PBEsol ΔSCF on r2SCAN+rVV10 geometries run on Al2O3(0001) (α phase, clean surface), surface Al atom (bonded to 3 O, and to O of the adsorbate; 0.2 Å above the adsorbate-free surface's top heavy atom; one of 3 alike) beside intact adsorbed dicobalt hexacarbonyl tert-butylacetylene, adsorbed at a surface density of 0.73 × 10¹⁴ per cm² (remark: its lab check passed, but had no case like this; its calibration, in a metal, may not carry over; a bond of the surface opens) finished: binding energy Eb of the aluminum 2p3/2 level with respect to the vacuum level of the surface without adsorbates (calibrated to one measured line) = 78.75 eV
r2SCAN ΔSCF on r2SCAN+rVV10 geometries run on (-111)-oriented monoclinic HfO2 after surface hydroxylation (2.3 × 10¹⁴ terminal and 2.3 × 10¹⁴ bridging OH groups/cm²), Al atom (bonded to H and 2 C, and to 2 O of the surface) of intact adsorbed AlHMe2, adsorbed at a surface density of 0.76 × 10¹⁴ per cm² (remark: its lab check passed, but had no case like this; its calibration, in a metal, may not carry over; a bond of the surface opens) finished: binding energy Eb of the aluminum 2p3/2 level with respect to the vacuum level of the surface without adsorbates (calibrated to one measured line) = 78.15 eV
HSE06 ΔSCF on r2SCAN+rVV10 geometries run on AlN(0001) with 3/4 ML of F (1 ML = one per top-layer Al atom), surface Al atom (bonded to F and 3 N; 1.8 Å below the adsorbate-free surface's top heavy atom; Al-F 1.66 Å, Al-N 1.88 to 1.91 Å) beside intact adsorbed Hf(NMe2)4, adsorbed at a surface density of 1.00 × 10¹⁴ per cm² (remark: its lab check passed, but had no case like this; the slab has an unscreened polarization field; partly dissociated, with a bond stretched by over 18%; the slab's own field lowers the top's lines by roughly 0.55 eV against the substrate's; its calibration, in a metal, may not carry over; a bond of the surface opens) finished: binding energy Eb of the aluminum 2p3/2 level with respect to the vacuum level of the surface without adsorbates (calibrated to one measured line) = 79.67 eV
RPBE ΔSCF on r2SCAN+rVV10 geometries run on clean TiN(100) surface, Al atom (bonded to H and 2 C, and to N of the surface) of intact adsorbed AlHMe2, adsorbed at a surface density of 0.86 × 10¹⁴ per cm² (remark: its lab check passed, but had no case like this; its calibration, in a metal, may not carry over) finished: Al 2p3/2 BE (vs. EF, one-point calibration to experiment) = 73.56 eV
r2SCAN ΔSCF on r2SCAN+rVV10 geometries run on clean MgO(100) surface, Al atom (bonded to 3 C, and to O of the surface) of intact adsorbed AlEt3, adsorbed at a surface density of 0.71 × 10¹⁴ per cm² (remark: its lab check passed, but had no case like this; its calibration, in a metal, may not carry over) finished: binding energy Eb of the aluminum 2p3/2 level with respect to the vacuum level of the surface without adsorbates (calibrated to one measured line) = 76.61 eV
HSE06 ΔSCF on r2SCAN+rVV10 geometries run on hydroxylated monoclinic ZrO2(001) surface (7.5 bridging OH/nm²), Al atom (in C4H10Al; bonded to 2 C, and to 2 O of the surface) of the adsorbed product of the step O-H* + AlEt3 → O-AlEt2* + C2H6, adsorbed at a surface density of 0.93 × 10¹⁴ per cm² (remark: its lab check passed, but had no case like this; its calibration, in a metal, may not carry over; the product may have lower forms) finished: binding energy Eb of the aluminum 2p3/2 level with respect to the vacuum level of the surface without adsorbates (calibrated to one measured line) = 77.29 eV